DFT-r2SCAN gives tetragonal HfTiO<sub>4</sub>(100) surface in I-4m2 (d<sub>slab</sub> = 5.8 Å) (remark: doubtful: it includes the strain energy of another functional's geometry) a surface energy σ of 0.95 J/m^2.

DFT-PBEsol predicts that CsCl-type HfRu has a density of electronic states g(E) within roughly 0.2 eV on either side of the Fermi level of 0.228 states/eV per atom and a mean carrier speed at the Fermi energy of 7.347 10⁵ m/s.

DFT-PBE predicts that orthorhombic MgCdZn<sub>2</sub>O<sub>4</sub> in Amm2 (remark: doubtful) has an average high-frequency dielectric constant of 4.971.

DFT-PBEsol predicts that tetragonal Ru<sub>2</sub>ZnGe(110) surface in P4/mmm (d<sub>slab</sub> = 6.3 Å) has a surface energy σ of 1.85 J/m^2.

PBE+D3(BJ) gives a vanadium substitutional on Mo in hexagonal WMoS<sub>4</sub> in P-6m2 (V doping level: 11.1%) an a of 3.155 Å, a lattice parameter c of 12.01 Å, an average bond length at the dopant site (6 nearest neighbors) of 2.345 Å and a per-atom volume change ΔV/V<sub>0</sub> of -0.676 %.

DFT-PBEsol predicts that wurtzite InAs(10-10) surface (d<sub>slab</sub> = 3.7 Å) has a surface energy σ of 0.43 J/m^2. In experiments on InAs (F-43m), the surface energy is 0.43 J/m² (single crystal, (110) face, indentation).

r2SCAN+D3(BJ) predicts that neutral Ga on the Mg site (Ga<sub>Mg</sub>) in rhombohedral Mg<sub>2</sub>GaAl<sub>3</sub>O<sub>8</sub> in R-3m (28-atom supercell) (remark: doubtful) has a net μ<sub>spin</sub> per cell of 0.440 Bohr magnetons and a maximum spin magnetic moment on a single atom of 0.065 Bohr magnetons.

PET-OMAD-S (machine-learned potential) predicts that an In substitutional on Pt (In<sub>Pt</sub>) (4-fold site) in jacutingaite (Pt<sub>2</sub>HgSe<sub>3</sub>) (sublattice concentration 1/12) has a substitution energy E<sub>sub</sub> of 0.54 eV.

PET-MAD-S 1.6 (machine-learned potential) gives orthorhombic TiMo<sub>2</sub>Si<sub>6</sub>(001) surface in C222 (d<sub>slab</sub> = 19.4 Å) a surface energy σ of 2.01 J/m^2.

DFT-r2SCAN predicts that a neutral interstitial B atom (B<sub>i</sub>) in hcp Ru (36-atom supercell, referenced to the pure elements) (remark: doubtful: it includes the strain energy of another functional's geometry) has a defect formation enthalpy ΔH<sub>f</sub> of 1.51 eV.

DFT-PBE predicts that cubic ZrN(001) surface (d<sub>slab</sub> = 11.4 Å) (remark: doubtful: the k-mesh, or the interpolation on it, may be too coarse) has a vacuum work function of 2.29 eV. When ZrN (Fm-3m) is measured, the work function is 3.9 eV.

DFT-PBE gives the neutral V_{O} defect (next to 2 Ru) in MoRuK₂O₆ in P4/mmm, #123 (30 atoms per supercell) a density of electronic states g(E) within roughly 0.4 eV on either side of the Fermi level of 0.364 states/eV per atom.

PBE+D3(BJ) predicts that an As substitutional on Se (As<sub>Se</sub>) (site 2 of 3) in trigonal In<sub>2</sub>Ga<sub>2</sub>SSe<sub>3</sub> in P3m1 (As doping level: 8.33%) (remark: doubtful: the moment doesn't fit the electron count, so bands are partly filled on this k-mesh) has a net μ<sub>spin</sub> per cell of 0.555 Bohr magnetons and a maximum spin magnetic moment on a single atom of 0.049 Bohr magnetons.

DFT-PBE predicts that a S substitutional on N (S<sub>N</sub>) (next to 2 Ge and 1 Si) in rhombohedral Ge<sub>3</sub>Si<sub>3</sub>N<sub>8</sub> in R3 (sublattice concentration 1/16) has an a of 9.593 Å, a lattice parameter c of 5.957 Å, an average bond length at the dopant site (3 nearest neighbors) of 2.256 Å and a per-atom volume change ΔV/V<sub>0</sub> of 4.960 %.

DFT (LDA) gives a Zn substitutional on Ga (Zn<sub>Ga</sub>) in tetragonal GaP in I-4m2 ((001)-oriented, in-plane biaxial strain of +2.4%, 1 of 16 sites doped) (remark: doubtful: it includes the strain energy of another functional's geometry) a substitution energy E<sub>sub</sub> of 0.82 eV.

DFT-PBEsol predicts that the (001) surface plane of high-temperature clinoenstatite (MgSiO<sub>3</sub>) in C2/c (d<sub>slab</sub> = 9.9 Å) (remark: doubtful: it includes the strain energy of another functional's geometry) has a surface energy σ of 1.22 J/m^2.